Computed values

MACE-MPA-0 (machine-learned potential) run on BiNb₂O₆ [C2/m] finished: volume = 14.7 Å³/atom
HSE run on NiPtTe₁₀ [C2/m] finished: calculated band gap = 0.00 eV
MACE-MPA-0 (machine-learned potential) run on PSnTe₂Y₄ [Imma], ordered, space group C2/m, 62% unlike pairs finished: bulk modulus = 60 GPa
r²SCAN run on Sr2ScNbO6 [P4/mbm] (remark: doubtful) finished: hole mass (harmonic mean over directions) = 1.131 m_e
HSE run on Co₃Mo₂Ru₇ [Pm], +6.75% [100]/[010] shear strain finished: calculated band gap = 0.00 eV
GGA-PBEsol run on Ni₇Sn [P6̄m2] finished: net moment = 0.28 μB/atom
HSE run on titanium disulfide [P6₃mc] finished: calculated smallest direct gap = 1.154 eV, hole mass (harmonic mean over directions) = 0.254 m_e
GGA-PBEsol run on Ba₂NiP₂ [I4/mmm], at p = 1 GPa finished: spin polarisation near the Fermi level = -11.28 %, largest spin moment on one atom = 0.369 μB
HSE run on LaScAl2O6 [P-3m1], +1% uniaxial strain along [11-20] finished: calculated smallest direct gap = 5.298 eV, median energy of the optical transitions = 10.90 eV
GGA-PBEsol run on GaNOZn [Pca2₁], +1.5% axial strain in the [100] direction finished: volume = 11.7 Å³/atom
GGA-PBEsol run on AlNOZn [Pmc2₁] finished: energy of formation = -1.57 eV/atom
MACE-MPA-0 (machine-learned potential) run on FeIr2Al4 [I4/mmm] finished: elastic constant C44 = 100.9 GPa, Poisson's ratio (Hill average) = 0.279, longitudinal speed of sound in a polycrystal = 5.800 km/s, transverse speed of sound in a polycrystal = 3.211 km/s, elastic Debye temperature = 435.9 K